DFT-r2SCAN predicts that MgCdZnTe3 [P1] has a bulk modulus B of 42 GPa.
DFT-PBEsol predicts that Ga₂In₅P₇ [Imm2, No. 44] has a computed band gap Eg of 0.7 eV.
SCAN gives SrMgCu₂Ge₂ [P3̄m1, No. 164] a heat of formation of -0.4 eV atom⁻¹.
MACE-MPA-0 (machine-learned potential) gives ZrPtGa₂ [Cmcm, No. 63] a bulk modulus B of 139 GPa.